Computed values

Within PBE, orthorhombic CoNiGeSi(110) surface (space group Pmm2, orthorhombic) (film thickness 9.0 Å) is found to have an E_vac − E_F of 4.75 eV.
A P_{Te} center in a sheet of WTe₂ (1 of 24 replaced) was studied in PBE (remark: doubtful), where its E_vac − E_F equals 4.74 eV.
Within PBEsol, a (10-10) film of Ru (about 12 Å thick, with Ni for the outermost Ru) is found to have an E_vac − E_F of 5.15 eV.
The (11-20) surface of SrPtZnGa (space group R3m) (10.9 Å film) was studied in r2SCAN+SOC, where its E_vac − E_F equals 3.63 eV.
The (11-20) surface of AlTaCSi (space group R3m) (7.6 Å film) was studied in r2SCAN, where its E_vac − E_F equals 4.11 eV.
Within PBEsol, orthorhombic PtGe(001) surface (film thickness 9.1 Å) is found to have an E_vac − E_F of 4.73 eV.
Within PBE, tetragonal LiAg(001) surface (space group I4₁/amd, tetragonal) (film thickness 9.1 Å) is found to have an E_vac − E_F of 3.32 eV.
Within r2SCAN, the (100) surface of TaNiSi2 (space group Pmn21) (8.2 Å film) is found to have an E_vac − E_F of 4.43 eV.
tetragonal CoAgAl₂(110) surface (space group P4/mmm, tetragonal) (film thickness 8.1 Å) was studied in PBEsol, where its E_vac − E_F equals 4.80 eV.
Within PBE, the (110) surface of V2FePd (space group P4/mmm) (7.6 Å film) (remark: doubtful) is found to have an E_vac − E_F of 4.45 eV.
Within PBE, MoSi2-type Au₂Al(001) surface (space group I4/mmm, tetragonal) (film thickness 8.8 Å) is found to have an E_vac − E_F of 4.70 eV.
A freestanding sheet of TiW₂Se₃Te₃ was studied in PBE (remark: doubtful), where its E_vac − E_F equals 4.83 eV.
The (110) surface of TaTiAl8 (space group P2/m) (10.2 Å film) was studied in PBE, where its E_vac − E_F equals 4.16 eV.
A sheet of ZrVS2Se2 (space group Pm) (2 layers) was studied in vdW-DF2, where its E_vac − E_F equals 5.75 eV.
Within r2SCAN, monoclinic TiTa₂W₃(100) surface (space group P2/m, monoclinic) (film thickness 8.4 Å) is found to have an E_vac − E_F of 3.87 eV.
monoclinic HfTi₂(110) surface (space group C2/m, monoclinic) (film thickness 11.5 Å) was studied in LDA, where its E_vac − E_F equals 3.67 eV.
monoclinic PdCu₅(100) surface (space group C2/m, monoclinic) (film thickness 12.7 Å) was studied in PBEsol, where its E_vac − E_F equals 4.93 eV.
A (100)-cut slab of PdNi (around 13 Å thick, {111} surface in the parent cubic setting) was studied in vdW-DF-C09, where its E_vac − E_F equals 5.11 eV.
rutile-type CrO₂(100) surface (film thickness 8.8 Å) was studied in PBEsol, where its E_vac − E_F equals 6.02 eV.
Within r2SCAN, the (0001) surface of Mn3Fe4 (space group R-3m) (5.6 Å film) (remark: doubtful) is found to have an E_vac − E_F of 3.82 eV.
orthorhombic PtPdSi₂(010) surface (space group Pmc2₁, orthorhombic) (film thickness 6.0 Å) was studied in PBEsol, where its E_vac − E_F equals 4.94 eV.
cubic IrSi₂(111) surface (space group Fm3̄m, cubic) (film thickness 16.4 Å) was studied in LDA, where its E_vac − E_F equals 5.17 eV.
Within PBEsol, the (110) surface of rock-salt TiN (space group Fm-3m) (4.5 Å film) is found to have an E_vac − E_F of 3.29 eV. Experiment gives TiN (Fm-3m) a work function of 4.7 eV.
Within r2SCAN, the (100) surface of PbSn4Se5 (space group I4/mmm) (6.5 Å film) is found to have an E_vac − E_F of 4.37 eV.
Within PBE, tetragonal Si₃C₂Ge(100) surface (space group I4̄m2, tetragonal) (film thickness 8.2 Å) is found to have an E_vac − E_F of 4.48 eV.
tetragonal VTaC₂(110) surface (space group P4/mmm, tetragonal) (film thickness 6.5 Å) was studied in LDA, where its E_vac − E_F equals 3.96 eV.
Within PBE, tetragonal LaPt₂GeSi(100) surface (space group P4/nmm, tetragonal) (film thickness 4.4 Å) is found to have an E_vac − E_F of 4.09 eV.
Within PBE, tetragonal NiIn₂(101) surface (space group I4/mcm, tetragonal) (film thickness 4.2 Å) is found to have an E_vac − E_F of 4.07 eV.
Within PBE, tetragonal Ti₂CN(110) surface (space group P4/mmm, tetragonal) (film thickness 4.2 Å) is found to have an E_vac − E_F of 3.17 eV.
Within PBE+D3(BJ), a freestanding sheet of rhombohedral PdPtAsI (space group R3m, rhombohedral) (number of layers: 3) (remark: doubtful) is found to have an E_vac − E_F of 4.73 eV.
Within PBE, the (101) surface of HfWO4 (space group P4/mmm) (8.7 Å film) is found to have an E_vac − E_F of 3.84 eV.
Within PBEsol, a freestanding sheet of Ta₃NbC₂S₄ (remark: doubtful) is found to have an E_vac − E_F of 5.51 eV.